DFT results

- B impurity in the bcc-W Σ3(110) twist GB, solute concentration at the boundary of 1 atom/0.85 nm²: RPBE (remark: the same calculation in r2SCAN missed its lab check) solute trapping energy at the most stable trap site relative to an interstitial site in bulk W, negative if trapped -1.50 eV